Measurements on ZrO2 (phase not stated) find an electron affinity of 2.5 eV. With PBE, we obtain for the (001) surface of monoclinic ZrO2 (P21/c) (7.8 Å film) an electron affinity χ of 3.13 eV.